{"formula": "Sr2CrNbO6", "sg": "Fm-3m, cubic", "case": "magnetic moments reversed on every other (111) plane", "xc": "HSE06 hybrid DFT", "net magnetic moment μ [Bohr magnetons per atom]": 0.00}